Simulation summary

According to DFT-PBE, NaHgSc2Te4 (sodium mercury scandium telluride) (P4/mmm, tetragonal) has an incompressibility of 49 GPa.
According to PET-MAD-S 1.6 (machine-learned potential), ZrSi (zirconium monosilicide) (Cmmm, orthorhombic) (on the lattice of TiSi) has an incompressibility of 230 GPa.
According to DFT-PBEsol, GaAlP2 (Pmn21) has an incompressibility of 86 GPa.
According to Stillinger-Weber (force field), Hg3S2Te (P3m1, trigonal) has an incompressibility of 56 GPa.
When Al (Fm-3m) is measured, the bulk modulus is 70 GPa (approximate). According to WC, Al (aluminium) has an incompressibility of 82 GPa.
At the PET-OMAD-S (machine-learned potential) level, Cd2Bi intermetallic (P6/mmm, hexagonal) shows an incompressibility of 56 GPa.
According to DFT-PBE, TiPtSi (Pnma) (on the lattice of ZrPtSi) has an incompressibility of 116 GPa.
When Fe (Im-3m) is measured, the bulk modulus is 169.8 GPa (293 K, soft iron). According to DFT-PBE, bcc elemental iron (started as bcc) has an incompressibility of 190 GPa.
As measured, TiAl3 (tI8, I4/mmm) has a bulk modulus of 105.6 GPa (polycrystal, average of single-crystal constants). According to DFT-PBEsol, L12 titanium trialuminide has an incompressibility of 112 GPa.
According to DFT-r2SCAN, VFeSb (vanadium iron antimonide) (F-43m, cubic) (on the lattice of NbFeSb) (remark: doubtful) has an incompressibility of 62 GPa.
At the DFT-PBEsol level, Li4CaCdSn2 intermetallic (R-3m, rhombohedral) shows an incompressibility of 37 GPa.
At the PET-MAD-S 1.6+D3(BJ) (machine-learned potential) level, YScN2 (yttrium scandium nitride) (P-1, triclinic) shows an incompressibility of 164 GPa.
According to PET-OMat-S (machine-learned potential), FePt2Pd intermetallic (Pmmm, orthorhombic) has an incompressibility of 74 GPa.
According to DFT-PBEsol, ordered InP0.5As0.5 (P-4m2, tetragonal) has an incompressibility of 61 GPa.
According to DFT-PBE, CsCl-type RuSi (Pm-3m) has an incompressibility of 255 GPa.
According to DFT-PBE, ordered Hg0.5Zn0.5S (P3m1, trigonal) has an incompressibility of 58 GPa.
At the DFT-PBE level, InCd3 intermetallic (Pm-3m, cubic) (on the lattice of NbCd3) shows an incompressibility of 101 GPa.
According to PET-MAD-S 1.6 (machine-learned potential), MoNSiW (Pmm2, orthorhombic) has an incompressibility of 250 GPa.
According to SevenNet-0 (machine-learned potential), CuO6Si2Sn (C2/c, monoclinic) has an incompressibility of 71 GPa.
At the DFT-PBEsol level, ordered GaP0.5As0.5 (P-4m2, tetragonal) shows an incompressibility of 77 GPa.
At the SevenNet-l3i5 (machine-learned potential) level, Al3As2Sb (I-4m2) shows an incompressibility of 60 GPa.
Experiment gives Pt (Fm-3m) a bulk modulus of 277 GPa (isothermal). According to DFT-PBE, Pt (platinum) has an incompressibility of 249 GPa.
At the PET-OMAD-S (machine-learned potential) level, PbSi7 (lead silicide) (Pm, monoclinic) shows an incompressibility of 74 GPa.
According to PET-OMat-S (machine-learned potential), Co2IrAl intermetallic (Immm, orthorhombic) has an incompressibility of 190 GPa.
According to DFT (LDA), AlCNi3 (Pm-3m, cubic) has an incompressibility of 248 GPa.
According to MACE-MPA-0 (machine-learned potential), Rb2PtH6 (rubidium platinum hydride) (Fm-3m, cubic) (on the lattice of Cs2PtH6) has an incompressibility of 9 GPa.
At the SevenNet-l3i5 (machine-learned potential) level, CsLaCl4 (R-3m) (on the lattice of CsLuCl4) shows an incompressibility of 35 GPa.
At the SevenNet-0 (machine-learned potential) level, AsB2P (P-4m2, tetragonal) shows an incompressibility of 145 GPa.
At the GFN1-xTB (tight binding) level, InGa4AlN6 (indium gallium aluminum nitride) (P3m1, trigonal) shows an incompressibility of 95 GPa.
At the MACE-MPA-0 (machine-learned potential) level, CrFe2B3 (chromium iron boride) (Amm2, orthorhombic) shows an incompressibility of 233 GPa.
According to PET-OMat-S (machine-learned potential), TiPd3Al2 intermetallic (P-3m1, trigonal) has an incompressibility of 148 GPa.
At the PET-MAD-S 1.6 (machine-learned potential) level, RbLaAl2Ge2 (rubidium lanthanum aluminum germanide) (Pmm2, orthorhombic) shows an incompressibility of 53 GPa.